Calculated properties

## tetragonal O2Se (101) surface (P4_12_12)
r2SCAN+rVV10 results
surface energy: 0.24 J m⁻²

## tetragonal GaS3Y4 (I4/mmm)
r2SCAN results
mass density: 4.84 g/cm3
E_compound − E_competing phases: -9 meV/atom
N(E_F): 0.23 per eV per atom